First-principles data

1. SrZrSbPO8 (Cm), lattice fixed to that of SrZrSbAsO8: HSE06+BSE ground-state direct-exciton binding energy 1.461 eV, first bright exciton energy E<sub>X</sub> 3.316 eV, BSE refractive index at 589 nm 1.860
2. Ba<sub>3</sub>Pb<sub>2</sub>Nb<sub>4</sub>O<sub>15</sub> (P3m1, no. 156): HSE06+BSE ground-state direct-exciton binding energy 0.554 eV, first bright exciton energy E<sub>X</sub> 3.803 eV, BSE refractive index at 589 nm 2.463
3. CSe2 (P42/mnm), at 1 GPa: HSE06+BSE ground-state direct-exciton binding energy 1.268 eV, first bright exciton energy E<sub>X</sub> 1.680 eV
4. C<sub>8</sub>H<sub>18</sub>N<sub>2</sub>O<sub>4</sub> (C2/m, no. 12): G0W0+BSE ground-state direct-exciton binding energy 3.557 eV, first bright exciton energy E<sub>X</sub> 7.117 eV, BSE refractive index at 589 nm 1.604
5. CS<sub>14</sub> (R-3m, no. 166), 2 GPa: G0W0+BSE ground-state direct-exciton binding energy 1.011 eV, BSE refractive index at 589 nm 2.457
6. RbKH<sub>2</sub>S<sub>2</sub>O<sub>6</sub> (P1, no. 1), uniaxial [001] strain of +3%, laterally clamped: HSE06+BSE ground-state direct-exciton binding energy 2.318 eV, first bright exciton energy E<sub>X</sub> 4.304 eV, BSE refractive index at 589 nm 1.671
7. Rb<sub>2</sub>K<sub>2</sub>AuBr<sub>2</sub>Cl (P2/m, no. 10): HSE06+BSE ground-state direct-exciton binding energy 1.643 eV, first bright exciton energy E<sub>X</sub> 2.101 eV
8. Rb<sub>2</sub>CaHgF<sub>6</sub> (Fm-3m, no. 225): G0W0+BSE ground-state direct-exciton binding energy 2.682 eV, BSE refractive index at 589 nm 1.486